Computed values

HSE06 (partly with r2SCAN force constants) + T-matrix and Boltzmann transport run on beta-Ga2O3, silicon at an interstitial site (Si_i), +4 charge state, 1 × 10²⁰ defects per cm³, excluding scattering by free carriers, isotropic average (remark: the same calculation in r2SCAN missed its lab check on dopants that give free carriers; the defect's scattering is probably a little low; rough, as a distortion around the defect is nearly unstable) finished: lattice thermal conductivity at 300 K (with only the defect's force-constant change, as if it had no mass) = 8.29 W/(m K)
HSE06 (partly with r2SCAN force constants) + T-matrix and Boltzmann transport run on ZnInGaO4 (R3m), strontium on the gallium site (Sr_Ga), ordered approximant, 1e20 defects/cc, each with charge -1, excl. free-carrier scattering, directional avg. (remark: the same calculation in r2SCAN missed its lab check on dopants that give free carriers; the defect's scattering is probably a little low; the real, disordered material conducts heat much less well) finished: lattice thermal conductivity at 300 K (with only the defect's force-constant change) = 19.4 W/(m K)
PBEsol (partly with r2SCAN force constants) + T-matrix and Boltzmann transport run on InN, vanadium on the indium site, direction-averaged, defect charge +2, carrier-phonon scattering not included (remark: the same calculation in r2SCAN missed its lab check on dopants that give free carriers; the defect's scattering is probably a little low; the change in the bonds probably reaches beyond the atoms calculated; from a small supercell, whose images affect the defect strongly; the host's gap nearly or wholly closes in this functional) finished: lattice thermal conductivity at 300 K (1e17 defects/cm³) = 112 W/(m K), lattice thermal conductivity at 300 K (1e18 defects/cm³) = 109 W/(m K), lattice thermal conductivity at 300 K (1e19 defects/cm³) = 93.7 W/(m K), lattice thermal conductivity at 300 K (1e20 defects/cm³) = 55.7 W/(m K), lattice thermal conductivity at 300 K (1e21 defects/cm³) = 22.2 W/(m K)
HSE06 (partly with r2SCAN force constants) + T-matrix and Boltzmann transport run on zincblende SiC, copper on the carbon site (Cu_C), defect charge +2, spin moment 1 μB, 1×10²⁰ defects per cm³, phonon-electron scattering not included (remark: the same calculation in r2SCAN missed its lab check on dopants that give free carriers; the defect's scattering is probably a little low; leaves out scattering by the defect's spin or reorientation; may not be converged in the phonon mesh; rough, as its electronic state depends on the k-points) finished: lattice thermal conductivity at 300 K (with only the defect's force-constant change) = 170 W/(m K)
r2SCAN + T-matrix and Boltzmann transport run on BN (F-43m), iron at an interstitial site (Fe_i), defect charge -1, spin moment 1 μB, 1×10²⁰ defects per cm³, phonon-electron scattering not included (remark: this method missed its lab check on dopants that give free carriers; the defect's scattering is probably a little low; leaves out scattering by the defect's spin or reorientation; may not be converged in the phonon mesh) finished: lattice thermal conductivity at 300 K (with only the defect's force-constant change, as if it had no mass) = 279 W/(m K)
r2SCAN + T-matrix and Boltzmann transport run on AlAs, tantalum on the aluminum site (Ta_Al), 1×10²⁰ cm⁻³ of defects in the +2 charge state, neglecting phonon-carrier scattering (remark: this method missed its lab check on dopants that give free carriers; the defect's scattering is probably a little low) finished: lattice thermal conductivity at 300 K (with only the defect's force-constant change) = 44.2 W/(m K)
HSE06 (partly with r2SCAN force constants) + T-matrix and Boltzmann transport run on InAs, manganese on the indium site (Mn_In), charge state -1, 5 unpaired electrons, free-carrier scattering neglected, defect concentration 1 × 10²⁰ cm⁻³ (remark: the same calculation in r2SCAN missed its lab check on dopants that give free carriers; leaves out scattering by the defect's spin or reorientation; the change in the bonds probably reaches beyond the atoms calculated) finished: lattice thermal conductivity at 300 K (with only the defect's mass change) = 23.7 W/(m K)
HSE06 (partly with r2SCAN force constants) + T-matrix and Boltzmann transport run on monoclinic ZrO2, nickel at an interstitial site (Ni_i), +2 charge state, 1 × 10²⁰ defects per cm³, excluding scattering by free carriers, isotropic average (remark: the same calculation in r2SCAN missed its lab check on dopants that give free carriers; the defect's scattering is probably a little low; the host's anharmonic force constants fit less well than usual) finished: lattice thermal conductivity at 300 K (with only the defect's force-constant change, as if it had no mass) = 9.53 W/(m K)